First-principles data

tetragonal Ca₃BN₃ [P4/mmm, #123], (110)-oriented surface, 10.1 Å film by DFT-LDA -> VBM depth below vacuum 3.14 eV
monoclinic As₂O₃ (arsenic trioxide) [P2₁/c, #14], 2D sheet, 2 layers by r2SCAN+rVV10 -> VBM depth below vacuum 6.37 eV
trigonal ZnCdMg₂O₄ [P3m1, #156], (112̄0)-oriented surface, 6.6 Å film by DFT (r2SCAN) -> VBM depth below vacuum 5.86 eV
orthorhombic Al₂InAs₂Sb [Imm2, #44], (100)-oriented surface, 6.3 Å film by DFT-LDA -> VBM depth below vacuum 5.06 eV